{"compound": "rhombohedral ordered BiSbTe1.5Se1.5", "space_group": "R3m", "method": "HSE06+SOC", "undoped conductivity over relaxation time (a, 900 K) [×10¹⁸ per Ω m s]": 3.1, "undoped conductivity over relaxation time (c, 300 K) [×10¹⁸ per Ω m s]": 0.17, "undoped conductivity over relaxation time (c, 600 K) [×10¹⁸ per Ω m s]": 0.55, "undoped conductivity over relaxation time (c, 900 K) [×10¹⁸ per Ω m s]": 0.99}
{"compound": "monoclinic V2RuKO8", "space_group": "C2/m", "method": "DFT-r2SCAN", "electron effective mass [m_e]": 2.10}